{"compound": "low-cristobalite SiO2 (101) facet terminated by single silanols at 4.9/nm²", "system": "O atom (in H5O3Si2; bonded to H and O; accepting an H bond from O, donating an H bond to O) of the adsorbed product of the step O-SiH2(SiH3)* + O3 → O-SiH(SiH3)(OOOH)* (earlier: Si3H8 binds at O-H and loses SiH3 as SiH4), coverage 0.61 × 10¹⁴ cm⁻²", "method": "HSE06 ΔSCF on r2SCAN+rVV10 geometries", "remark": "not checked against measurements; the product may have lower forms; less sure, as electrons probably drifted into a level that the hole pulls down", "BE(O 1s) − BE(O 1s, O bonded to O in O3 gas) [eV]": -2.26}